Crystal & Space group & System & Method & Remark & Magnetic moment per atom [μ_B/atom] & measured \\
\hline
Co3PtCu & R3m & at 2.5 GPa & r²SCAN & - & 1.14 & - \\
HNiOF & R3m & spins up-up-down-down & GGA-PBEsol & - & 0.00 & - \\
C14H24N2NiO15P4 & C2/c & at 1 GPa & M08-SO & - & 0.03 & - \\
GdCr4C4 & I4/m & - & r²SCAN & doubtful & 1.19 & - \\
W2MoVTe8 & P3m1 & - & DFT-LDA & - & 0.06 & - \\
cubic SRO & Pm-3m & - & WC & - & 0.33 & SrRuO3 (GdFeO3-type orthorhombic perovskite, Pnma): saturation moment per atom = 0.32 μB (approximate) \\
rubidium hexafluorouranate(IV) & P-62m & - & PBEsol+SOC & - & 0.18 & - \\
Ni5Cu7 & P3m1 & biaxially strained by -1.2% in the (0001) plane & GGA-PBEsol & - & 0.15 & - \\